Computed values

PET-MAD-S 1.6+D3(BJ) (machine-learned potential) predicts that strontium bismuth oxide (SrBi2O4) [C2/m] (-2% [001] uniaxial strain) has an energy relative to the unstrained cell of 0.526 meV/atom and a uniaxial stress, positive in tension of -0.429 GPa.
r²SCAN predicts that intermetallic MgZrRu4 [F-43m] (+1% isotropic strain within the (001) plane) has a volume of 16.1 Å³/atom.